DFT results

wurtzite ZnO with 8.33% of the anions replaced by Se, unstressed, Zn48O44Se4 simulation cell, collective (uniform) polarization switching through a layered hexagonal intermediate structure
functional: DFT (PBEsol)
remark: the same calculation in r2SCAN+rVV10 missed its lab check; real films switch at far lower fields
intrinsic coercive field from max. dE/dP along the path, forward switching: 24.1 MV/cm
ideal coercive field from the steepest point of the switching energy profile, backward: 24.1 MV/cm